formula  case  functional  result
reactant complex of the gas-phase ligand exchange TaCp(CO)4 + AlCl3 → TaCl(CO)4 + AlCpCl2  in the singlet electronic state  ωB97X-D3(BJ)  d(Al–C) for the bond formed by the reaction 4.20 angstrom; Mayer bond order (MBO) of the Al–C bond created during the reaction 0.00
gas-phase insertion Al(CH3CH(CH3)O)(CH3)2 + SiHCl → Al(CH3CH(CH3)O)(SiHClCH3)(CH3)  -  ωB97X-D3(BJ)  Al···C distance for the cleaved bond in the product 3.72 angstrom; Mayer bond order (MBO) of the cleaved Al–C bond in the product 0.00; r(Al–Si) for the bond formed in the product 2.44 angstrom; Mayer bond order of the new Al-Si bond in the product 0.86; r(Si–C) for the bond formed in the product 1.87 angstrom; Mayer bond order of the new Si-C bond in the product 1.13